{"formula": "LiScNiSi (lithium scandium nickel silicide)", "sg": "F-43m, #216", "xc": "mBEEF", "E_f [eV atom⁻¹]": -0.64}